First-principles data

[r2SCAN+rVV10] hydroxyl-terminated β-Ga₂O₃(010), 5.8 terminal OH and 5.8 bridging OH per nm², reaction O-H* + InMe2(dmp) → O-InMe(dmp)* + CH4 (first ligand exchange; dmp = 3-dimethylaminopropyl), cell cross-section 1.37 nm² parallel to the surface (remark: other bonds change too): new In-O bond length in the product = 2.39 Å
[r2SCAN+rVV10] free-standing θ-Al₂O₃(001) slab (C2/m) with 7 cation layers, Miller indices referred to a 11.8 × 2.9 × 5.6 Å cell, clean surface (remark: not checked against measurements): mean cation Bader charge Q_B in cation layer 7 from the higher-vacuum-level side = 2.48 e
[r2SCAN+rVV10] polar orthorhombic (Pca21) ZrO2 with Lu on 3.12% of the cation sites and Nb on 3.12% of the cation sites, stress-free, one quasi-random Zr30LuNbO64 cell, single domain, axis 1 the long one and 3 along the polarization as counted from fluorite (remark: not checked against measurements): C44 = 87 GPa, C55 = 89 GPa, C66 = 125 GPa
[LAK ΔSCF on r2SCAN geometries] InGaZnO₄ in a low-density amorphous state at 5.53 g/cm³, In atom (neighbours O at 2.06, 2.09, 2.28, 2.37 and 2.39 Å; H at 1.91 Å; nearest metal Zn at 3.15 Å; 1.91 Å from the defect) at an O vacancy holding one H (charge +1; as H on metal; the missing O was bonded to 2 In and 1 Zn; nearest metals In at 2.1 Å, In at 2.1 Å, Zn at 2.7 Å, Zn at 3.6 Å and Zn at 3.6 Å) (remark: not checked against measurements; a learned potential made the glass; without the cell's charged background, about 0.2 eV higher per unit of positive charge): In 3d core-level shift (CLS) from the mean In binding energy in the pristine film = 0.20 eV
[rev-vdW-DF2] Al(CH₃CH(CH₂)CH₃)F₂* → Al(CH₃CH(CH₂)CH₃)F* + F* on the Al-terminated γ-TiAl(110) surface (remark: this method missed its lab check): energy barrier for the surface reaction from the adsorbed initial state = 0.62 eV, apparent activation energy relative to the gas-phase reactant = -1.42 eV
[r2SCAN+rVV10] WF6 adsorbed on Ge(100)-(2×1), with one OH and one H on each dimer, and every OH on the same side of the row, coverage 0.78 per nm², intact: shortest bond from adsorbate W to surface O = 2.10 Å, O-H(surf)···F hydrogen bond length (shortest, H···F) = 2.02 Å, largest change in W-F bond length on adsorption = 0.096 Å
[LAK on r2SCAN geometries] amorphous Ga-Zn mixed oxide with a molar Ga-to-Zn ratio of 1:5, Zn atom (neighbours O at 1.97, 1.98, 1.99 and 2.00 Å; nearest metal Zn at 2.74 Å; 4.61 Å from the defect) at an O vacancy (charge +1; the missing O was bonded to 1 Ga and 2 Zn; nearest metals Ga at 1.8 Å, Zn at 1.9 Å, Zn at 2.0 Å, Zn at 3.2 Å and Ga at 3.2 Å) (remark: a learned potential made the glass; this form is never the stable one in HSE06): spin-up minus spin-down s-electron count in the atomic PAW sphere = 0.002 electrons, p component of the local spin magnetization in the PAW sphere = 0.003 electrons, d-orbital spin population in the atom's PAW sphere = 0.002 electrons
[r2SCAN+rVV10] hydroxylated monoclinic ZrO2(-111), with 4.5 bridging OH per nm², tricarbonyl(trimethylenemethane)ruthenium adsorbed on a full inhibitor layer of bis(dimethylamino)dimethylsilane (bound by SiMe2(NMe2)2 + H* → SiC4H12N* + C2H7N; 2.3 per nm²), 1.33 nm² cell (remark: the reference layer relaxed to a lower form): shortest distance from the molecule's O to an inhibitor's H = 2.50 Å, elevation of the precursor's Ru above the highest non-hydrogen atom of the undisturbed layer = 3.1 Å, net charge of the adsorbed molecule by Bader charge analysis = -0.02 e